r2SCAN run on IrSi (space group Pnma), F trapped at a vacancy of Ir, F next to 1 Si and 1 Ir finished: shortest F-Si interatomic distance = 1.74 angstrom, shortest F-Ir interatomic distance = 2.14 angstrom, distance from F to the nearest occupied ideal Si lattice site = 1.17 angstrom, off-centre distance of F from the nearest Ir vacancy site = 1.3 angstrom